First-principles data

Crystal  Space group  Method  Result
Sr(PF6)2  P-4m2  r2SCAN+rVV10  bulk modulus divided by modulus of rigidity 2.85; vl 2.90 km/s; transverse acoustic velocity 1.42 km/s; average sound velocity 1.59 km/s; θD 199 K; glass limit of κ_lat 0.56 W m-1 K-1
hexagonal Ce3GeNaS7  P6_3  DFT-r2SCAN  ΔEf -1.82 eV atom⁻¹
monoclinic CuLa3Pt  C2/m  DFT-r2SCAN  magnetic moment 0.12 Bohr magnetons per atom
FeMoSbO6  P42nm  r2SCAN+U  ΔEf -1.78 eV atom⁻¹